HfVSi2O7 [C2]; TM; magnetic moment 0.27 μB per atom
CuF6Ge [P-1, No. 2]; LDA; magnetic moment 0.12 μB per atom
FeIr3 [P4/mmm], +1.5% biaxial strain in the (001) plane; PBEsol+SOC; magnetic moment 0.00 μB per atom
GaO8V3 [Cm, No. 8], -3.6% uniaxial strain along [010]; HSE06; magnetic moment 0.17 μB per atom
CaIr2O6 [P-31m, No. 162]; rSCAN; magnetic moment 0.44 μB per atom
CrMo2Pt6Zn3 [Cmmm, No. 65]; WC (remark: not the ground state); magnetic moment 0.25 μB per atom
Ag2CoSn [P6_3/mmc, No. 194], on the lattice of Mg2CoSn; BLYP; magnetic moment 0.00 μB per atom
RbCeS2 [R-3m], +1.2% uniaxial strain along [1-100]; HSE06; magnetic moment 0.25 μB per atom